1. HfMo2O8 [P-31c]: r2SCAN+rVV10 Hf 5d electron count per atom (filled states) 1.6, occupied Hf 5d band centre relative to the VBM -3.14 eV, Mo 4d electron count per atom (filled states) 3.4, occupied Mo 4d band centre relative to the VBM -3.62 eV, O 2p electron count per atom (filled states) 4.7, occupied O 2p band centre relative to the VBM -1.93 eV
2. triclinic GaAl<sub>3</sub>O<sub>6</sub> (gallium aluminum oxide) [P-1]: r²SCAN Ga 4s electron count per atom (filled states) 0.5, occupied Ga 4s band centre relative to the VBM -5.97 eV, Ga 4p electron count per atom (filled states) 0.8, occupied Ga 4p band centre relative to the VBM -3.82 eV, Al 3p electron count per atom (filled states) 0.7, occupied Al 3p band centre relative to the VBM -3.88 eV
3. Y2MnCoSi2 [P-4m2]: r²SCAN Y 4d electron count per atom (filled states) 2.2, barycentre of the filled part of the Y 4d band referenced to the Fermi energy -2.16 eV, Mn 3d electron count per atom (filled states) 5.6, barycentre of the filled part of the Mn 3d band referenced to the Fermi energy -3.13 eV, Co 3d electron count per atom (filled states) 7.9, barycentre of the filled part of the Co 3d band referenced to the Fermi energy -2.10 eV
4. orthorhombic BaSb<sub>2</sub>Te<sub>4</sub> [Fdd2]: r2SCAN+rVV10 Ba 5p electron count per atom (filled states) 6.0, occupied Ba 5p band centre relative to the VBM -13.22 eV, Sb 5s electron count per atom (filled states) 1.9, occupied Sb 5s band centre relative to the VBM -8.62 eV, Sb 5p electron count per atom (filled states) 2.7, Te 5s electron count per atom (filled states) 1.9